orthorhombic Ba2LaMnSe5 [No. 36]; r²SCAN+rVV10; electron density of states mass: 5.1 m_e; effective density of conduction states at 300 K: 2.9e+20 per cm³; distance to the next conduction band of its spin: 0.00 eV; hole mass: 4.3 m_e; hole density of states mass: 9.3 m_e; effective density of valence states at 300 K: 7.1e+20 per cm³
orthorhombic Rb2(O2)(OH) [No. 69]; DFT-r2SCAN; nearest neighbours (O–H): 0.96 Å; nearest neighbours (O–O): 1.34 Å; nearest neighbours (Rb–O): 2.86 Å
monoclinic Li4Ca3Ge2N6 [No. 12]; DFT-r2SCAN; nearest neighbours (Ge–N): 1.82 Å; nearest neighbours (Li–N): 1.94 Å; nearest neighbours (Ca–N): 2.41 Å
orthorhombic Tm3Pd4Ge4 [No. 71]; DFT-r2SCAN; reflectance (450 nm): 44 %; reflectance (550 nm): 47 %; reflectance (633 nm): 45 %; reflectance (650 nm): 45 %
tetragonal Sc4In [No. 139]; DFT-r2SCAN; colour CIELAB (L*): 74; colour CIELAB (a*): 1; colour CIELAB (b*): -1; colour CIELAB (C*): 1
monoclinic Cs3Al2P3 [No. 11]; DFT-r2SCAN; r2SCAN gap without the coupling: 1.56 eV
orthorhombic Ba6Ag2Al [No. 71]; DFT-r2SCAN; states at the Fermi level: 0.75 per eV per atom
monoclinic Na3CeV2Se6 [No. 12]; DFT-r2SCAN; theoretical whole band gap of the insulating spin: 1.66 eV
tetragonal La2Ni3AgAs4 [No. 115]; DFT-r2SCAN; interband ε2 (3 eV): 11; interband ε2 (5 eV): 9.1
NaMg3(HPO4)2(PO4) [C2/c]; DFT-r2SCAN; volume: 10.0 Å³ per atom
monoclinic AuGaSi [No. 12]; DFT-r2SCAN; unscreened plasma energy of free electrons: 5.20 eV; least unscreened plasma energy over polarisations: 4.21 eV; lowest plasmon: 13.33 eV; plasmonic quality −ε1/ε2 at 633 nm: 0.10; sunlight absorbed by an opaque piece: 38 %; daylight through a 10 nm film: 17 %
Al(OH)2I·2H2O [C2/c]; r²SCAN+rVV10 shifted to the HSE06 gap; onset of direct absorption at 1 per μm: 5.60 eV; theoretical onset above band gap: 0.07 eV; onset of direct absorption at 10 per μm: 6.30 eV; direct absorption at 589 nm: 0.00 per μm; efficiency of an ideal solar cell 0.5 μm thick by direct absorption: 0.0 %
tetragonal Ra2GdMoO6 [No. 139]; r²SCAN+U; electron effective mass: 0.81 electron masses
tetragonal Sc2RuGa8 [No. 123], 99Ru nuclear gamma resonance (NGR) spectrum; DFT-r2SCAN; isomer shift against Ru metal (Ru): -0.35 mm/s; quadrupole coupling (Ru): -0.04 mm/s
SrMg9Ir2 [I41/amd]; DFT-r2SCAN; electrons per atom (filled shells, Ir 5d): 8.8; band centre from the Fermi level (filled shells, Ir 5d): -2.23 eV
orthorhombic Ba8IrAu3 [No. 21]; DFT-r2SCAN; theoretical band gap with spin-orbit coupling: 0.00 eV